[RPBE//rev-vdW-DF2] Mo(110) surface reaction step AlH3Cl(s) + MoCl4(s) → MoHCl4(s) + AlH2Cl(s), with (s) denoting an adsorbed surface species (remark: this method puts whole depositions too far uphill; a bond is so stretched that an adsorbate may be little more than its pieces): reaction energy with each species adsorbed separately = 0.68 eV
[rev-vdW-DF2] the reaction cyclo[C(CH(CH3)2)CHCH2C(CH3)CHCH]* → cymene* + H* on Ru(0001), cymene: p-cymene (remark: not checked against measurements): reaction energy with each species adsorbed separately = -0.70 eV
[ωB97M-V//r2SCAN+rVV10 with a CCSD(T) cluster correction] α-cristobalite SiO2(101) with 4.9 Q3 silanols (single Si-OH) per nm², reaction O-GaEt2* → O-GaHEt* + CH2=CH2 (β-hydride elimination; following O-H* + GaEt3 → O-GaEt2* + C2H6; the grafted Ga is bonded to one O and one OH of the surface), 1.63 nm² surface cell (remark: not checked against measurements): reaction energy with products at infinite separation = 1.78 eV, reaction energy ΔE before by-product desorption, products adsorbed = 1.33 eV, energy of desorption of the gaseous product = 0.44 eV